* NaRuMo2O8 (No. 12): r2SCAN+U volume per atom 14.6 A^3/atom